DFT results

With r2SCAN+rVV10, we obtain for Hf(NEtMe)4 adsorbed on bare β-Mo2N(001) (coverage 0.69 per nm², intact) (remark: this method missed its lab check; the surface is metastable, as it has a lower form) an adsorption energy (negative if bound) of -3.91 eV.